TiN(111) surface with every next-layer N site occupied by NH, reaction N-H* + Hf(NEtMe)4 → N-Hf(NEtMe)3* + HNEtMe (first ligand exchange), 0.93 nm² simulation cell | r2SCAN+rVV10 (remark: this method missed its lab check on barriers; crowded by its periodic images) | surface reaction barrier from the adsorbed reactant, E_act: 1.13 eV | E_TS − E(separated reactants): -0.08 eV | activation energy of the reverse reaction starting from the adsorbed products: 0.13 eV
interstitial O near the interface of amorphous La2O3 on amorphous SiO2, 2.0 Å into the amorphous SiO2 from interface 1, bonded to 1 La + 1 O + 1 Si at charge 0, bonded to 2 Si at charge -2 | HSE06 hybrid DFT (remark: one site in one model; a metastable level; includes a wider rearrangement of the stack; the defect moves or rebonds away from this site; its depth differs with its charge; this method missed its lab check) | ε(-1/-2) − E_VBM, a-La2O3: 0.04 eV | energy from the -1/-2 transition level up to the amorphous La2O3 CBM: 4.68 eV | ε(-1/-2) − E_VBM, a-SiO2: 2.08 eV | energy from the -1/-2 transition level up to the amorphous SiO2 CBM: 5.40 eV
A-lanthana, silicon–oxygen complex (Si_La–O_i), charge +2, spin 1/2, about Cs symmetry, nucleus: La with 8 O at 2.31 to 3.20 Å, 2.59 Å from the atom with the most spin, mean of 2 alike | DD-PBE0 on HSE06 geometries (remark: the isotropic part lacks core polarization) | A_iso(¹³⁹La): -5.33 MHz | anisotropic HF constant b of ¹³⁹La (defined by A∥ = a + 2b): 2.90 MHz
β-Ga2O3 [C2/m], Cl on O's site next to S on O's site, charge +1, on the O site with 3 Ga at 1.84 to 1.94 Å, atom: Ga with 4 O at 1.90 to 2.07 Å, 1 S at 2.29 Å and 1 Cl at 2.47 Å, 2.3 Å from the defect | r2SCAN ΔSCF (remark: such values missed their lab check, which had only other elements) | Ga 2p binding energy shift with respect to the corresponding site in the pristine bulk: 0.70 eV | Ga 2p binding energy minus its site-averaged value in the defect-free lattice: 0.66 eV | initial-state contribution to the Ga 2p core-level shift relative to the same site in the perfect crystal: 0.99 eV | final-state contribution to the Ga 2p core-level shift relative to the same site in the perfect crystal: -0.29 eV
baddeleyite-type hafnia, lutetium–sulfur complex (Lu_Hf–S_O), charge +3, on the O site with 3 Hf at 2.04 to 2.14 Å, atom: O with 1 S at 1.58 Å, 1 Hf at 2.21 Å and 1 Lu at 2.33 Å, 1.6 Å from the defect | PBEsol ΔSCF on r2SCAN geometries (remark: such values missed their lab check) | O 1s binding energy shift with respect to the corresponding site in the pristine bulk: 3.00 eV | O 1s binding energy minus its site-averaged value in the defect-free lattice: 2.76 eV
regular C-C bond with added F near the interface of SiO2 on the polar faces of 4H-SiC (model 4), d = 1.1 Å into 4H-SiC, interface 1: SiO2/Si-face 4H-SiC(0001) | HSE06 hybrid DFT (remark: one site in one model; the passivant doesn't stay bonded at the defect; its depth differs with its charge; not checked against measurements) | binding energy of F relative to a free F atom (positive if bound), charge state -1 before and after binding: 5.11 eV | F binding energy E_b (free-atom reference, positive if bound, E_F at 4H-SiC midgap): 2.32 eV | energy cost of removing the bound F as a free atom with E_F at the conduction band edge of 4H-SiC: 3.89 eV
ordered Mg0.125Zn0.875Se [#216], substitutional arsenic on the magnesium site (As_Mg), chemically ordered alloy | G₀W₀@r2SCAN + r2SCAN relaxation energies (remark: the host's gap may be too narrow; not converged with the cell's size; not checked against measurements) | transition level ε(+/0) measured from the VBM: 2.18 eV | transition level ε(0/−) measured from the VBM: 2.48 eV
a single Cr adatom on Pd(100) | transition-state theory on r2SCAN+rVV10 with PBEsol's prefactor (remark: this method missed its lab check on barriers; the slab's magnetism may be an artefact; the prefactor is assumed, and may be tenfold off) | k_ex per path, adatom ↔ surface atom (T = 25 °C): 28 s⁻¹ | k_ex per path, adatom ↔ surface atom (T = 100 °C): 4900 s⁻¹ | k_ex per path, adatom ↔ surface atom (T = 250 °C): 1.8e+06 s⁻¹ | k_ex per path, adatom ↔ surface atom (T = 400 °C): 4.8e+07 s⁻¹
ordered Hf0.5Zr0.5O2 [#7], aluminum–carbon complex (Al_Hf–C_O), polar orthorhombic phase, Hf and Zr in alternate (001) planes, charge 0, spin 1/2, on the O site with 2 Hf and 1 Zr at a mean 2.11 Å, about C1 symmetry, nucleus: Zr with 7 O at 2.09 to 2.26 Å, 3.15 Å from the atom with the most spin | DD-PBE0 on HSE06 geometries (remark: the isotropic part is numerically unsure by about 3 MHz; the isotropic part lacks core polarization) | isotropic hyperfine parameter a for zirconium-91: -13.4 MHz
bare (10-10) face of beta-Si3N4, surface N atom (bonded to 2 Si, and to Si of the adsorbate; level with the adsorbate-free surface's top heavy atom) beside reacted SiH2Cl2 (split into ClH2Si (on N) and Cl (on Si)), coverage = 0.76/nm2 | r2SCAN+rVV10 (remark: other products may be lower) | shortest N-Si bond distance: 1.70 Å | largest bond length d(N–Si): 1.72 Å | bond length between surface N and adsorbate Si: 1.74 Å
decomposition of adsorbed MoP(PF3)4 to adsorbed MoP(PF3)3 and PF3 over the Mo/N-terminated (001) surface of β-Mo2N | harmonic transition-state theory on RPBE//rev-vdW-DF2 (remark: a pose with a barely broken bond is lower; the barrier may be too low, as DFT didn't follow the whole path; an earlier saddle may be higher) | log10(k_1/s⁻¹), forward step, T = 200 °C: 11.1 | log10(k_1/s⁻¹), forward step, T = 300 °C: 11.4 | log10(k_1/s⁻¹), forward step, T = 400 °C: 11.7
cleavage of the Ga–As bond by HF in water for the Ga(OH)2(H2O)-AsH2 cluster model of GaAs, with 1 additional explicit H₂O, etchant 1 mol/L, path beginning with the incoming ligand binding to the metal | DLPNO-CCSD(T)/CBS//B3LYP-D4 plus ωB97M-V/SMD solvation (remark: this method missed its lab check; the metal has fewer neighbors than in many solids, so may react far more easily than its film; the metal may hold too few waters; ωB97M-V's barriers on metals are below measured ones) | ΔG‡ at 25 °C (maximum rise in G from the reactants or any prior minimum): 82.2 kJ/mol | log10 k (Eyring, per bond, k in s⁻¹, 25 °C, 1 M etchant): -1.6